First-principles data

Mg3CdHf4Co6 (Pm) by PET-OMat-S (machine-learned potential) -> volume 16 Å³/atom
LiTaRuSi (F-43m) by hybrid DFT (HSE06) -> volume 13 Å³/atom
monoclinic Nb₁₀V (C2/m) by hybrid DFT (HSE06) -> volume 17 Å³/atom
monoclinic V₅Al (C2/m), at the lattice parameters of Cr₅Al by hybrid DFT (HSE06) -> density of states within about 0.2 eV of the Fermi level 0.906 states/eV per atom
cubic MoMnFeGa (P4̄3m) by PBEsol+DMFT -> theoretical band gap 0.0 eV
FeVP2O8F2 (P-1) by DFT (r2SCAN) -> largest spin moment on one atom 4.212 μB
rhombohedral MgSc₂Te₄ (R3̄m) by HSE06+D3(BJ) -> theoretical smallest direct gap 2.311 eV
tetragonal BaPbTa₂Se₆ (P4/mmm) by MACE-MPA-0 (machine-learned potential) -> formation energy -0.8 eV/atom
Ru2NiSn3 (Cmmm), on the lattice of Fe2NiSn3 by DFT (r2SCAN) -> transverse speed of sound in a polycrystal 2.811 km/s, elastic Debye temperature 356.8 K
Ba6Tc2N6O (R-3) by DFT (PBEsol) (remark: doubtful) -> formation energy -1.0 eV/atom
delafossite CuInO2 (R-3m), +4.5% shear strain between [1-100] and [11-20] by optB86b-vdW (remark: doubtful) -> hole mass (harmonic mean over directions) 2.059 m_e
tetragonal MoFeIr₂ (P4/mmm), [001] axis strained uniaxially by -2.4% by hybrid DFT (HSE06) -> volume 13 Å³/atom
orthorhombic Ni₄InSn₂Sb (Pmm2) by AM05 (remark: doubtful: it includes the strain energy of another functional's geometry) -> formation energy -0.2 eV/atom
tetragonal Mn₃Pt₄Cu (P4/mmm) by HSE03 (remark: not the ground state; doubtful: it relaxed to a cell whose proportions differ from the given one's by over 8%) -> magnetic moment 1.8 μB/atom
tetragonal Pt₈Al (I4/mmm) by MEAM (force field) -> shear modulus (Hill average) 70.02 GPa, Young's modulus (Hill average) 194.1 GPa, elastic constant C11 384.2 GPa, elastic constant C12 218.4 GPa, elastic constant C13 247.2 GPa, elastic constant C33 354.1 GPa
wurtzite ZnSe, [112̄0] axis strained uniaxially by +1.5% by hybrid DFT (HSE06) -> electron effective mass 0.13 m_e [expt.: unstrained ZnSe (F-43m): electron mass = 0.137 m_e (bare mass, polaron effect removed, cyclotron resonance)]
chalcopyrite CdGeP2 (I-42d) by LAK -> median energy of the optical transitions 4.373 eV
monoclinic MgMnW₂O₈ (P2), ↑↑↓ spin order by TASK -> largest spin moment on one atom 4.521 μB
Pd7Cd (Fm-3m), -2.4% biaxial strain in the (110) plane by DFT (LDA) -> density of states within about 0.2 eV of the Fermi level 1.388 states/eV per atom
hexagonal TiIrGe (P6̄m2) by DFT (r2SCAN) -> bulk modulus 209 GPa
monoclinic Cd₂Fe₂Ge₂N (C2/m) by MS-PBEl (remark: doubtful: it includes the strain energy of another functional's geometry) -> formation energy 0.3 eV/atom
cubic Mn₆FeInO₂ (Fm3̄m), -2.4% (001) biaxial strain by SevenNet-0 (machine-learned potential) -> energy relative to the unstrained cell 13.93 meV/atom, mean in-plane stress, positive in tension -5.755 GPa
monoclinic KCN (Cc), pressure: 0.5 GPa by DFT (r2SCAN) -> theoretical band gap 5.9 eV
monoclinic Ba₂SnTe₃ (C2/c), pressure: 4.5 GPa by DSH -> theoretical band gap 1.9 eV